First-principles data

DD-r2SCAN gives Ga on Si's site next to P on Si's site in α-quartz SiO2 in P3221 (in its lowest form at each charge) (remark: not checked against measurements) a trace of the relaxation volume tensor for q = +1, E_F at the VBM of -0.9 Å3 and a relaxation volume in charge state +1 with the Fermi level at the conduction band minimum of 19.7 Å3.